r²SCAN run on B at the Σ5 (001) twist grain boundary in fcc Ir, most stable interstitial site, one solute atom per 0.74 nm² (remark: this method missed its lab check) finished: energy change on moving the solute from an interstitial site in bulk Ir to the segregation site = -1.37 eV